Task: estimate the PET-OMat-S (machine-learned potential) result for ordered Mo$_{0.75}$W$_{0.25}$Se$_{0.5}$Te$_{1.5}$ (Pmm2, No. 25) (remark: doubtful: it includes the strain energy of another functional's geometry).
Answer: alloy formation enthalpy from the Pmm2 parent compounds Mo$_{2}$SeTe$_{3}$ and W$_{2}$SeTe$_{3}$ 3.917 meV/atom